Simulation summary

DFT-PBEsol gives PdPtAu2Cu2In2 in C222 a volumetric mass density of 13.90 g/cc, a mean nearest-neighbour distance of 2.805 Å, a unit-cell parameter a of 5.625 Å, a lattice parameter b of 7.934 Å, a c of 5.631 Å and an average distance from Pt to its 12 nearest neighbors of 2.811 Å.
DFT-r2SCAN predicts that Pd₅Ga in P6̄2m, #189 has a volumetric mass density of 11.29 g/cc, a mean nearest-neighbour distance of 2.730 Å, a unit-cell parameter a of 4.760 Å, a c of 4.510 Å and a mean bond length between the Ga site and its 12 nearest neighbours of 2.747 Å.
HSE06+D3 gives Ca₂In₂Se₅ in P3̄m1, #164 a volumetric mass density of 4.525 g/cc, a mean nearest-neighbour distance of 2.664 Å, a unit-cell parameter a of 4.183 Å, a c of 17.06 Å and a mean bond length between the In site and its 4 nearest neighbours of 2.621 Å.
DFT-r2SCAN gives ordered Hf₀.₅Ti₀.₅N in Pmma, #51 a volumetric mass density of 9.911 g/cc, a mean nearest-neighbour distance of 2.197 Å, a unit-cell parameter a of 5.297 Å, a lattice parameter b of 3.049 Å, a c of 5.277 Å and a mean bond length between the Ti site and its 6 nearest neighbours of 2.202 Å.
DFT-r2SCAN gives In₅GaAs₄Sb₂ in C222, #21 a volumetric mass density of 5.550 g/cc, a mean nearest-neighbour distance of 2.620 Å, a unit-cell parameter a of 6.185 Å, a lattice parameter b of 18.55 Å, a c of 6.190 Å and an average distance from As to its 4 nearest neighbors of 2.628 Å.
DFT-r2SCAN predicts that ordered In₀.₂Ga₀.₄Al₀.₄N in Imm2, #44 has a volumetric mass density of 5.355 g/cc, a mean nearest-neighbour distance of 1.946 Å, a unit-cell parameter a of 3.208 Å, a lattice parameter b of 3.209 Å, a c of 22.79 Å and a mean bond length between the N site and its 4 nearest neighbours of 1.971 Å.
DFT-r2SCAN gives Cs₂PdSe₂ in Immm, #71 a volumetric mass density of 5.388 g/cc, a mean nearest-neighbour distance of 2.976 Å, a unit-cell parameter a of 3.861 Å, a lattice parameter b of 7.893 Å, a c of 10.72 Å and a mean bond length between the Se site and its 2 nearest neighbours of 2.516 Å.
DFT-r2SCAN gives Rh₂Al₂Sn in P3̄m1, #164 a volumetric mass density of 7.516 g/cc, a mean nearest-neighbour distance of 2.499 Å, a unit-cell parameter a of 4.338 Å, a c of 5.130 Å and a mean bond length between the Al site and its 11 nearest neighbours of 2.841 Å.
DFT-r2SCAN gives Ca2In2I3Cl3 in Cm a volumetric mass density of 3.809 g/cc, a mean nearest-neighbour distance of 2.951 Å, a unit-cell parameter a of 15.12 Å, a lattice parameter b of 4.405 Å, a c of 10.43 Å and a cell angle beta (conventional cell) of 90.10 degrees.
DFT-r2SCAN predicts that NbRhNi in I4mm has a volumetric mass density of 9.972 g/cc, a mean nearest-neighbour distance of 2.620 Å, a unit-cell parameter a of 3.199 Å, a c of 8.285 Å and a mean bond length between the Ni site and its 10 nearest neighbours of 2.669 Å.
DFT-r2SCAN gives CdP₂O₆ in P3̄1m, #162 a volumetric mass density of 5.130 g/cc, a mean nearest-neighbour distance of 1.769 Å, a unit-cell parameter a of 4.529 Å, a c of 4.928 Å and a mean bond length between the Cd site and its 6 nearest neighbours of 2.296 Å. When CdP2O6 (orthorhombic, P212121) is measured, the density is 3.88 g/cm³ (X-ray diffraction).
DFT-r2SCAN predicts that AgTl₃As₂Se₂ in P4̄m2, #115 has a volumetric mass density of 7.106 g/cc, a mean nearest-neighbour distance of 2.679 Å, a unit-cell parameter a of 4.412 Å, a c of 12.35 Å and a mean bond length between the Tl site and its 4 nearest neighbours of 2.711 Å.
DFT-r2SCAN predicts that CaNb₂O₆ in C2/m, #12 has a volumetric mass density of 4.301 g/cc, a mean nearest-neighbour distance of 1.915 Å, a unit-cell parameter a of 9.997 Å, a lattice parameter b of 3.816 Å, a c of 7.240 Å and a cell angle beta (conventional cell) of 115.9 degrees. When CaNb2O6 (Pbcn) is measured, the density is 4.72 g/cm³.
DFT-PBEsol gives TiNiAs in P6₃/mmc, #194 a volumetric mass density of 7.379 g/cc, a mean nearest-neighbour distance of 2.426 Å, a unit-cell parameter a of 3.933 Å, a c of 6.097 Å and a mean bond length between the Ti site and its 12 nearest neighbours of 2.735 Å.
DFT-r2SCAN predicts that Na₂LaScTe₄ in P2/m, #10 has a volumetric mass density of 4.791 g/cc, a mean nearest-neighbour distance of 3.089 Å, a unit-cell parameter a of 7.722 Å, a lattice parameter b of 4.442 Å, a c of 7.906 Å and a cell angle beta (conventional cell) of 108.9 degrees.
DFT-r2SCAN gives SnGe₆C in R3m, #160 a volumetric mass density of 5.569 g/cc, a mean nearest-neighbour distance of 2.302 Å, a unit-cell parameter a of 3.901 Å, a c of 38.45 Å and a mean bond length between the C site and its 4 nearest neighbours of 2.261 Å.
DFT-r2SCAN gives Sr2SeTe in P4/mmm a volumetric mass density of 4.594 g/cc, a mean nearest-neighbour distance of 3.255 Å, a unit-cell parameter a of 4.604 Å, a c of 6.511 Å and a shortest interatomic distance involving Sr of 3.255 Å.
DFT-r2SCAN gives MgAg₂GeSe₄ in I4̄2m, #121 a volumetric mass density of 5.038 g/cc, a mean nearest-neighbour distance of 2.476 Å, a unit-cell parameter a of 5.824 Å, a c of 12.21 Å and a mean bond length between the Ge site and its 4 nearest neighbours of 2.384 Å.
DFT-HSE06 gives LaZnAsO in R3̄m, #166 a volumetric mass density of 6.273 g/cc, a mean nearest-neighbour distance of 2.433 Å, a unit-cell parameter a of 4.107 Å, a c of 32.09 Å and a mean bond length between the La site and its 4 nearest neighbours of 2.432 Å.
DFT-r2SCAN predicts that KHgBiBr₃Cl₃ in P1, #1 has a volumetric mass density of 4.222 g/cc, a mean nearest-neighbour distance of 2.717 Å, a c of 7.312 Å and a mean bond length between the K site and its 6 nearest neighbours of 3.249 Å.
DFT-HSE06 predicts that Be2SnZn2Se5 in Imm2 has a volumetric mass density of 4.921 g/cc, a mean nearest-neighbour distance of 2.360 Å, a unit-cell parameter a of 3.865 Å, a lattice parameter b of 21.91 Å, a c of 5.279 Å and an average distance from the Se site to its first coordination shell of 2.425 Å.
DFT-r2SCAN predicts that Ti₂RuMoC₄ in P2/m, #10 has a volumetric mass density of 7.037 g/cc, a mean nearest-neighbour distance of 2.137 Å, a unit-cell parameter a of 5.220 Å, a lattice parameter b of 3.111 Å, a c of 5.260 Å and a cell angle beta (conventional cell) of 109.7 degrees.
DFT-r2SCAN gives Ba₂Sb in Fm3̄m, #225 a volumetric mass density of 4.690 g/cc, a mean nearest-neighbour distance of 3.572 Å, a unit-cell parameter a of 8.249 Å and a mean bond length between the Sb site and its 8 nearest neighbours of 3.572 Å. Experiment gives Ba2Sb (La2Sb type, I4/mmm) a density of 5.23 g/cm³ (X-ray diffraction).
DFT-PBEsol predicts that MgSn2HgTe4 in P2/m has a volumetric mass density of 7.011 g/cc, a mean nearest-neighbour distance of 3.020 Å, a unit-cell parameter a of 7.491 Å, a lattice parameter b of 4.316 Å, a c of 7.614 Å and a cell angle beta (conventional cell) of 110.6 degrees.
DFT-r2SCAN gives ScPdIn in Cmcm, #63 a volumetric mass density of 7.735 g/cc, a mean nearest-neighbour distance of 2.803 Å, a unit-cell parameter a of 4.758 Å, a lattice parameter b of 8.242 Å, a c of 5.828 Å and a mean bond length between the In site and its 12 nearest neighbours of 3.077 Å.
DFT-r2SCAN gives K2H6SiO6 in R-3 a volumetric mass density of 2.474 g/cc, a mean nearest-neighbour distance of 1.242 Å, a unit-cell parameter a of 6.311 Å, a c of 12.16 Å and a mean bond length between the Si site and its 6 nearest neighbours of 1.805 Å.
DFT-r2SCAN predicts that Y2GeO5 in Cmc21 has a volumetric mass density of 5.127 g/cc, a mean nearest-neighbour distance of 1.964 Å, a unit-cell parameter a of 14.86 Å, a lattice parameter b of 5.471 Å, a c of 5.266 Å and a mean bond length between the Y site and its 6 nearest neighbours of 2.288 Å. In the lab, Y2GeO5 (phase not stated) shows a density of 4.83 g/cm³.
DFT-r2SCAN gives Ru3ZrSi2 in P-3m1 a volumetric mass density of 8.939 g/cc, a mean nearest-neighbour distance of 2.548 Å, a unit-cell parameter a of 4.272 Å, a c of 5.296 Å, an average distance from Si to its 8 nearest neighbors of 2.611 Å and an average distance from Zr to its 8 nearest neighbors of 2.662 Å.
DFT-r2SCAN gives HfV3Si2C6 in P3m1 a volumetric mass density of 5.412 g/cc, a mean nearest-neighbour distance of 1.925 Å, a unit-cell parameter a of 3.192 Å, a c of 15.98 Å and a mean bond length between the V site and its 4 nearest neighbours of 1.955 Å.
DFT-r2SCAN gives TiSnO4 in I-4m2 (1 + 1 superlattice) a volumetric mass density of 5.032 g/cc, a mean nearest-neighbour distance of 1.989 Å, a unit-cell parameter a of 3.861 Å, a c of 10.21 Å, an average distance from Ti to its 6 nearest neighbors of 1.984 Å and an average distance from Sn to its 6 nearest neighbors of 2.046 Å.
DFT-r2SCAN gives WV₃C₄ in Amm2, #38 a volumetric mass density of 6.822 g/cc, a mean nearest-neighbour distance of 1.957 Å, a unit-cell parameter a of 3.206 Å, a lattice parameter b of 6.435 Å, a c of 9.078 Å and a mean bond length between the V site and its 4 nearest neighbours of 1.956 Å.
r²SCAN+D3(BJ) predicts that YGaSe₃ in P3m1, #156 has a volumetric mass density of 4.960 g/cc, a mean nearest-neighbour distance of 2.538 Å, a unit-cell parameter a of 4.006 Å, a c of 9.528 Å and a mean bond length between the Ga site and its 4 nearest neighbours of 2.472 Å.